Crystal & Case & Method & Remark & Result \\
\hline
gaseous Ni(CO)2(OH2) & name: aquadicarbonylnickel & ωB97X-D3(BJ) & - & Ni-C distance (center to ligand) 1.761 Å; Ni-O distance (center to ligand) 2.090 Å; C-Ni-C angle 122 degrees; C-Ni-O angle 119 degrees \\
gaseous NiMe⁻ & triplet, anion of: methylnickel & ωB97X-D3(BJ) & a ground state's spin is unsure & Ni-C distance 1.990 Å \\
saddle point for the gas-phase Ni(CH₂CHCH₂)₂ + SiH₄ → Ni(CH₂CHCH₂)(SiH₃) + CH₃CHCH₂ silylation reaction & reaction path with 2S+1 = 1 & ωB97X-D3(BJ) & - & Ni-C distance (breaking bond) 2.00 Å; Ni-C Mayer bond order (breaking bond) 1.52; H-Si distance (breaking bond) 2.30 Å; H-Si Mayer bond order (breaking bond) 0.15; Ni-Si distance (forming bond) 2.21 Å; Ni-Si Mayer bond order (forming bond) 0.71 \\
the gas-phase protolysis NiCp2 + N2H4 → Ni(NH2NH)Cp + CpH & - & ωB97X-D3(BJ) & - & Ni-C distance (reacting bond in the first reactant) 2.19 Å; Ni-C Mayer bond order (reacting bond in the first reactant) 1.87; Hirshfeld charge on the Ni in the first reactant 0.23 e; H-N distance (reacting bond in the second reactant) 1.02 Å; H-N Mayer bond order (reacting bond in the second reactant) 0.99 \\
intermediate of the gas-phase ligand exchange Ni(CH2CHCH2)Cp + AlH3 → NiH(CH2CHCH2) + AlH2Cp & spin singlet, original and newly formed bonds coexisting & ωB97X-D3(BJ) & - & Ni-C distance (bond that the reaction breaks) 2.17 Å; Ni-C Mayer bond order (bond that the reaction breaks) 0.80; Al-H distance (bond that the reaction breaks) 1.73 Å; Al-H Mayer bond order (bond that the reaction breaks) 0.48; Ni-H distance (bond that the reaction forms) 1.55 Å; Ni-H Mayer bond order (bond that the reaction forms) 0.50 \\